polar orthorhombic (Pca21) HfO2 with Sc on 6.25% of the cation sites and compensating vacancies on 1.56% of the O sites, (001) film, biaxial strain ε = +1%, one quasi-random cation arrangement in a Hf30Sc2O63 cell by r2SCAN+rVV10 -> mean net Bader charge of Sc 2.12 e, mean net Bader charge of Hf 2.73 e, mean net Bader charge of O -1.37 e
polar orthorhombic (Pca21) Hf0.5Zr0.5O2 with Sc on 6.25% of the cation sites and compensating vacancies on 1.56% of the O sites, (111) film, biaxial strain ε = +3%, one quasi-random cation arrangement in a Hf15Zr15Sc2O63 cell by r2SCAN+rVV10 -> mean net Bader charge of Sc 2.12 e, mean net Bader charge of Hf 2.73 e, mean net Bader charge of Zr 2.69 e, mean net Bader charge of O -1.36 e
ZrO2 with the monoclinic P21/c structure, Sc acceptors on 6.25% of the cation sublattice, O-site vacancies (1.56%) providing charge compensation, in-plane cell vectors of the polar phase's (001) plane scaled by -3% biaxial strain, own orientation of lowest energy, one special quasi-random Zr30Sc2O63 cell by r2SCAN+rVV10 -> mean net Bader charge of Sc 2.10 e, mean net Bader charge of Zr 2.67 e, mean net Bader charge of O -1.34 e